| Formula | System | Functional | Remark | Result |
|---|---|---|---|---|
| adsorbed Si$_{2}$H$_{6}$ reacting with adsorbed I to give adsorbed SiH$_{3}$SiH$_{2}$ plus adsorbed HI on the Si-terminated (110) surface of Mo$_{3}$Si precovered with 5.9 I per nm² | slab area 1.35 × 10⁻¹⁴ cm² per cell | rev-vdW-DF2 | this method missed its lab check on clean surfaces' barriers; it may split as it lands; the barrier may be too high, as the path starts above the reactants' lowest state; the layer rearranges into a higher form than its reference, and a lower one may exist | activation energy relative to the separately adsorbed reactants 1.33 eV |
| AlN(0001) with 3/4 ML of F (1 ML = one per top-layer Al atom) | surface N atom (bonded to Al, and to C of the adsorbate; 0.2 Å below the adsorbate-free surface's top heavy atom) beside reacted CF2 (split into C (on Al and N) and 2 × F (on Al)), adsorbed at an areal density of 1.00/nm² | r2SCAN ΔSCF on r2SCAN+rVV10 geometries | its lab check passed, but had no case like this; the slab has an unscreened polarization field; other products may be lower | N 1s final-state shift vs. the substrate line 0.97 eV |
| oxygen vacancy in amorphous Ga–Zn–O (Ga:Zn = 5:1) | structure 5, 174 atoms per cell | r2SCAN + transition-state theory | a learned potential made the glass; not checked against measurements; corrected for the glass's own relaxation | base-10 logarithm of the defect diffusivity in cm²/s at 100 °C, Fermi energy at the conduction band edge, with trapping at charge 0 -24.6; base-10 logarithm of the defect diffusivity in cm²/s at 200 °C, Fermi energy at the conduction band edge, with trapping at charge 0 -19.5; base-10 logarithm of the defect diffusivity in cm²/s at 300 °C, Fermi energy at the conduction band edge, with trapping at charge 0 -16.2; base-10 logarithm of the defect diffusivity in cm²/s at 400 °C, Fermi energy at the conduction band edge, with trapping at charge 0 -13.8 |
| bare (0001) surface of α-quartz SiO$_{2}$, closed by siloxane bridges | one impact of a neutral 25 eV Ne atom, incident along the normal, aimed at a point 0.1 Å from the highest Si atom, on a line that passes 1.57 Å from O at the top and 1.51 Å from O 0.1 Å below the top, slab at 0 K, depths below the host's highest atom, negative above it | r2SCAN molecular dynamics | one trajectory, not a mean | kinetic energy (KE) of the bombarding particle after 0.8 fs 25.01 eV; kinetic energy (KE) of the bombarding particle after 5 fs 24.85 eV; kinetic energy (KE) of the bombarding particle after 9.3 fs 23.34 eV; kinetic energy (KE) of the bombarding particle after 14.5 fs 12.48 eV; kinetic energy (KE) of the bombarding particle after 17.5 fs 1.91 eV; kinetic energy (KE) of the bombarding particle after 27 fs 4.34 eV |
| Ga$_{2}$O$_{3}$ with an amorphous structure | Ga atom (bonded to 4 O at 1.85 to 1.89 Å), quenched structure 5, no defects | r2SCAN with semicore states | such values missed their lab check; a learned potential made the glass; the sign means little, as η is near 1 | quadrupole interaction constant C_Q of the ⁷¹Ga nucleus -19.0 MHz |
| bare Ge(111), with adatoms and rest atoms (2×2) | etch step CH2F2(g) → CH2F (on 1 Ge) + F (on 1 Ge) (CH2F2 breaking its C-F bond), simulation box with 1.66 nm² in-plane area | r2SCAN+rVV10 | - | vibrational zero-point correction to ΔE‡ with respect to the pre-reaction adsorption complex -0.04 eV; ZPE correction to E$_{TS}$ (referenced to the separated reactants) -0.04 eV; ΔZPE_ads (before reaction) 0.01 eV; ZPE correction to ΔE$_{rxn}$ (product relative to separated reactants) -0.02 eV |
| monoclinic HfO$_{2}$ | substitutional scandium on the hafnium site, charge +1, spin 1, about C1 symmetry, nucleus: O with 2 Hf at 2.16 to 2.27 Å and 1 Sc at 2.19 Å, 2.72 Å from the atom with the most spin | DFT-HSE06 | a lower, rearranged state exists | isotropic hyperfine parameter a for ¹⁷O -26.0 MHz; ¹⁷O dipolar hyperfine coupling T (A∥ = a$_{iso}$ + 2T) -57.5 MHz; e²qQ/h for ¹⁷O -13.4 MHz; quadrupole asymmetry parameter 0.11; net unpaired spin inside the atomic Voronoi polyhedron 0.806 electrons; integrated s spin density inside the atomic PAW sphere 0.012 electrons |
| amorphous oxide of Ga and Zn in the atomic ratio 1:1 | O atom (of a hydroxyl; neighbours Ga at 1.88 Å (which has 5 O), Zn at 2.12 Å (4 O); H at 0.970 Å; 0.97 Å from the defect) at interstitial H (charge +1; as a hydroxyl; nearest metals Ga at 2.4 Å, Zn at 2.7 Å, Ga at 2.8 Å, Zn at 2.8 Å and Ga at 3.4 Å) | r2SCAN with half a core hole | such values missed their lab check; a learned potential made the glass | change in oxygen K-edge X-ray absorption onset energy from that of the same atom without the defect 2.23 eV; ΔE$_{centroid}$ (O K-edge XAS, relative to the same atom without the defect) 1.07 eV |
| diamond (C) | nickel substitutional, charge +1, spin 1/2, about C2v symmetry, nucleus: C with 4 C at 1.52 to 1.55 Å, 3.91 Å from the atom with the most spin, mean of 2 alike | r2SCAN on HSE06 geometries | - | net unpaired spin inside the atomic Voronoi polyhedron 0.030 electrons |
| HfHCp adsorbed on Hf/N-terminated HfN(100) | - | rev-vdW-DF2 | - | Bader net charge Q$_{ads}$ -0.20 e; adsorption-induced work function change at a coverage of one adsorbate per 1.03 nm² 0.26 eV; upper end of the adsorbate's harmonic vibrational spectrum 3151 cm-1 |
| O vacancy close to the o-HfO$_{2}$(100)/a-Al$_{2}$O$_{3}$ heterointerface | interface 1, depth 1.3 Å into a-Al$_{2}$O$_{3}$, 3 aluminum neighbors | HISS | one site in one model; a metastable level in HSE06; the same calculation in HSE06 missed its lab check | CTL (+1/0) relative to the o-HfO$_{2}$ VBM 4.01 eV |
| reaction Ru(Me-amd)2(CO)2* → Ru(Me-amd)2(CO)* + CO* on Ru(0001) precovered with 5.7 NH per nm² | 1.59 nm² cell, Me-amd: N,N'-dimethylacetamidinate | RPBE//rev-vdW-DF2 | - | E$_{TS}$ − E(gas-phase reactant) 1.19 eV |
| pre-reaction complex of the gas-phase ligand exchange SnCl$_{2}$ + SiH$_{2}$Cl$_{2}$ → SnHCl + SiHCl$_{3}$ | total electron spin 0 | ωB97X-D3(BJ) | - | S − ΣS(free reactants) at 298 K, 1 bar -146.8 J/(mol K); Sn–Cl bond length (additional bond between the reactants) 3.03 Å; Sn-Cl Mayer bond order (extra bond between the reactants) 0.20; net charge of the first reactant fragment from Hirshfeld population analysis -0.07 e |
| third intermediate in the aqueous cleavage of the Si-N bond of Si(NH2)2F-N(SiH3)2 (a cluster model of silicon nitride) by H3PO4 with H3O⁺ | 3 further explicit waters, etchant at 1 mol/L, its parts already together, associative path; at this point: adduct | ωB97M-V/SMD//B3LYP-D4 | - | Si-N Wiberg bond order (bond to the leaving group) 0.64; partial charge on the central Si from IAO population analysis 1.79 e; leaving-nitrogen IAO charge -1.33 e |
| clean a-Al$_{2}$O$_{3}$ surface | etch step CH3Cl(g) → CH3 (on 1 O) + Cl (on 1 Al), with the surface's O-Al and O-Al formed, and O-Al parted (CH3Cl breaking its C-Cl bond), simulation box with 1.11 nm² in-plane area | r2SCAN+rVV10 | one patch of a glass that a learned potential made | position of the slab's highest filled level prior to reaction, with the vacuum level set to zero -7.20 eV; vacuum-aligned LUMO level of the starting slab -2.90 eV; dipole change Δμ per cell along the outward surface normal (TS minus starting surface) 0.32 e Å |
| protolysis of Rh(MeCp)(C6H8) with CH$_{3}$CH$_{2}$OH in the gas phase, yielding Rh(CH$_{3}$CH$_{2}$O)(C6H8) + MeCpH | MeCpH: 1-methylcyclopentadiene, chd: 1,3-cyclohexadiene | r2SCAN-D4//ωB97X-D3(BJ) | the same calculation in ωB97M-V missed its lab check on transition metals' reaction enthalpies | Δ$_{r}$H(298 K) 153.4 kJ mol⁻¹ |
| reaction TiCpCl3* → Ti(cyclo[CCHCHCHCH])Cl3* + H* on Si-terminated C54-TiSi2(111) precovered with 13.9 H per nm² | slab area 1.36 × 10⁻¹⁴ cm² per cell | harmonic transition-state theory on r2SCAN+rVV10//rev-vdW-DF2 | the same calculation in rev-vdW-DF2 missed its lab check on clean surfaces' barriers; the surface itself rearranges; the layer rearranges into a higher form than its reference, and a lower one may exist; may include a further rebuilding of the surface; no saddle was found on the path; may be too fast, as any rise to the separated fragments isn't counted | log10 of the forward rate constant in s⁻¹ at 200 °C -2.6; log10 of the forward rate constant in s⁻¹ at 300 °C 0.0; log10 of the forward rate constant in s⁻¹ at 400 °C 1.9; decadic logarithm of the reactive sticking coefficient at 300 °C in the absence of blocking by the layer -12.4 |
| oxidation of the Ge–Si bond in GeH(SiH$_{3}$)(OH)-SiH$_{3}$ (a cluster model of SiGe) by aqueous H$_{2}$O$_{2}$ in the presence of F⁻ | 3 extra waters included explicitly, relative to the preassociated etchant at 1 M, multistep oxidation path | PBE0-D3(BJ)/SMD//B3LYP-D4 | this method missed its lab check; ωB97M-V's barriers for Ge and SiGe are far above those from measured etch rates | maximum Gibbs energy rise from the reactants or any minimum to a later transition state at 25 °C 82.9 kJ mol⁻¹; log10 of the Eyring rate constant per bond (s⁻¹) at 25 °C and 1 M preassociated etchant -1.7 |
| an SnS-type monolayer of PbSnS2 (Sn and S above, Pb and S below) | uniform polarization reversal at fixed lattice | HSE06 on r2SCAN+rVV10 geometries | not checked against measurements; not at this method's own saddle | switching energy barrier 23.64 meV per 4-atom cell |
| amorphous oxide of In and Zn in the atomic ratio 5:1 | In atom (bonded to 5 O at 2.04 to 2.23 Å) (the higher in coupling of 2 such), quenched structure 5, no defects | r2SCAN with semicore states | such values missed their lab check, which had only other elements; a learned potential made the glass | indium-115 quadrupolar coupling C_Q 142 MHz |
| layered hexagonal (held flat) GaN with Mg on 12.5% of the cation sites and Ge on 12.5% of the cation sites | stress-free, one quasi-random Ga36Mg6Ge6N48 cell | r2SCAN+rVV10 | - | average Bader charge per Ga atom 1.70 e; average Bader charge per Ge atom 2.10 e; average Bader charge per Mg atom 1.71 e; average Bader charge per N atom -1.75 e |
| O-vacancy defect near the SiO$_{2}$/Si$_{0.25}$Ge$_{0.75}$(001) interface, Si$_{0.25}$Ge$_{0.75}$ strain-free | 0.1 Å into the Si0.25Ge0.75 from interface 1, total charge +1, reaction: Si-H-Si → Si-Si + H on a nearby anion | HSE06 + transition-state theory with a kT/h prefactor | one path at one site in one model; the products have a lower arrangement; not checked against measurements | common logarithm of the zero-point-corrected back-reaction rate in s⁻¹ at 125 °C -0.8; common logarithm of the zero-point-corrected back-reaction rate in s⁻¹ at 400 °C 5.1 |
| Br-for-NH$_{2}$ exchanged GaN(10-10) at 4.1 per nm², with one NH$_{2}$ on each top Ga and one H on each top N before the exchange | periodic surface cell, 0.99 nm² in area | r2SCAN+rVV10 | - | Bader charge state (average net charge) of newly added Br attached to 1 Ga -0.59 e; mean Br-Ga bond length for added Br bonded to 1 Ga 2.372 Å |
| Br/Si(100)-(2×1) (two Br per dimer, one on each atom) | one impact of a neutral 25 eV F atom, normal incidence, impact parameter 0.93 Å to Br (2.1 Å above the top) and 0.70 Å to Si (at the top), slab at 0 K, depths below the host's highest atom, negative above it | r2SCAN molecular dynamics | one trajectory, not a mean | ΔE$_{pot}$ at 26.1 fs -0.70 eV; ΔE$_{pot}$ at 30.4 fs -0.98 eV; ΔE$_{pot}$ at 44.7 fs 13.03 eV; ΔE$_{pot}$ at 68.4 fs 4.28 eV; ΔE$_{pot}$ at 160 fs 16.00 eV; ΔE$_{pot}$ at 363.5 fs 10.67 eV |